Within HSE06+D3(BJ), In2GaP3 (space group I-4m2) is found to have a calculated smallest direct gap of 1.738 eV.
Within HSEsol, Ge2Sb2Se5 (space group Cm) is found to have a calculated smallest direct gap of 0.341 eV.
Within HSEsol, a freestanding sheet of Pb3GeSSe2Te (uniaxial ε = +0.75% along the shortest lattice translation) is found to have a calculated smallest direct gap of 1.526 eV.
A freestanding sheet of CdGeBr6 was studied in DFT (PBEsol), where its calculated smallest direct gap equals 1.558 eV.